First-principles data

Na3InP2O8 (C2/m) was studied in BLYP (remark: doubtful: it includes the strain energy of another functional's geometry), where its formation energy from the elements equals -2.2 eV/atom.